First-principles data

Compound & Symmetry & System & Functional & Remark & Surface energy [J/m2] & lab value \\
\hline
Fe2O3 (iron sesquioxide) & R-3c & (0001) facet, 8.9 Å film & SevenNet-0 (machine-learned potential) & - & 1.02 & Fe2O3 (R-3c): mean surface energy 1.357 J/m² \\
ordered Hf0.5Zr0.5O2(100) surface & Cmmm & 10.2 Å film & PBEsol & - & 1.21 & - \\
fcc palladium(001) surface & - & 5.9 Å film & PET-MAD-S 1.6 (machine-learned potential) & - & 1.76 & Pd (fcc, Fm-3m): mean surface energy 2.1 J/m² \\
ordered Hf0.5Zr0.5C(110) surface & P4/mmm & 11.5 Å film & LDA & - & 2.04 & - \\
rock salt hafnium mononitride(001) surface & Fm-3m & 18.2 Å film & RPBE & doubtful: it includes the strain energy of another functional's geometry & 1.34 & - \\
AgSe(110) surface & F-43m & 19.0 Å film & revPBE+D3(BJ) & doubtful: it includes the strain energy of another functional's geometry & 0.58 & - \\
theta-tantalum mononitride(11-20) surface & P-6m2 & 7.3 Å film & PET-OMAD-S (machine-learned potential) & - & 3.08 & - \\
Y2O3 (yttrium(III) oxide) & R-3c & (0001) facet, 10.1 Å film & PBE & - & 1.38 & Y2O3 (cubic, Ia-3): mean surface energy 1.66 J/m² (surface enthalpy) \\
Hf2TiN3 & Immm & (001) surface, 4.7 Å film & PBE & - & 2.87 & - \\
ordered AlSb0.5P0.5(11-20) surface & R3m & 8.2 Å film & PBE & doubtful: it includes the strain energy of another functional's geometry & 0.56 & - \\
Hf2N2O(001) surface & C2/c & 4.8 Å film & LAK & doubtful: it includes the strain energy of another functional's geometry & 2.21 & - \\
NiSi (nickel monosilicide) & Pmmn & (010) facet, 11.4 Å film & vdW-DF-cx & doubtful: it includes the strain energy of another functional's geometry & 2.13 & - \\
Sn3Se2Te & Immm & (100) surface, 6.5 Å film & PET-OMAD-S (machine-learned potential) & - & 0.54 & - \\
Ni2Ge (dinickel germanide) & P6_3/mmc & (11-20) facet, 6.0 Å film & PW91 & doubtful: it includes the strain energy of another functional's geometry & 1.32 & - \\
indium(III) antimonide-I(110) surface & - & 11.7 Å film & PET-MAD-S 1.6 (machine-learned potential) & - & 0.47 & - \\
Ta2CN(100) surface & Imm2 & 6.0 Å film & PET-MAD-S 1.6 (machine-learned potential) & - & 3.27 & - \\